DFT results

With PBEsol on r²SCAN geometries, we obtain for Ru migration by the vacancy mechanism in WSi2 [I4/mmm] (on W's site, paired with a vacancy of W, rich limits set by the pure elements or spontaneous vacancies, ignoring other compounds) (remark: the same calculation in r2SCAN missed its lab check; may not be converged with the cell's size; an upper bound; diffusion in real samples may be far faster) an E$_{a}$ for diffusion, equilibrium c$_{v}$, W-rich of 9.71 eV and an E$_{a}$ for diffusion, equilibrium c$_{v}$, Si-rich of 8.37 eV.
With PBE0-D3(BJ)//ωB97X-D3(BJ), we obtain for gaseous InFI2 (name: fluorodiiodoindium) (remark: not checked against measurements; probably a little low, as the bonds to iodine come out too short) a VEA of 1.28 eV and a vertical detachment energy of the anion of 3.17 eV.
With B2GP-PLYP-D3(BJ)//ωB97X-D3(BJ), we obtain for the gas-phase dissociative electron attachment e⁻ + Cu(acac)(NCMe) → Cu(NCMe) + acac⁻ (NCMe: acetonitrile, acac: acetylacetonato) (remark: not checked against measurements) a thermochemical threshold E$_{th}$(0 K) of 1.56 eV.
Calculations on a surface Ti atom (bonded to 8 Si, and to N of the adsorbate; level with the adsorbate-free surface's top heavy atom) beside intact adsorbed pyridine on pristine (001) facet of C54-type TiSi$_{2}$ (coverage 0.64 per nm²) with r²SCAN ΔSCF on r²SCAN+rVV10 geometries (remark: its lab check passed, but had no case like this; the thin slab distorts; the surface is metastable, as it has a lower form) yield a ΔBE(Ti 2p3/2) vs. the substrate peak of 0.59 eV, an initial-state Ti 2p3/2 chemical shift referenced to the substrate signal of 0.92 eV and a core-hole screening contribution to the Ti 2p3/2 BE shift relative to the substrate signal of -0.33 eV.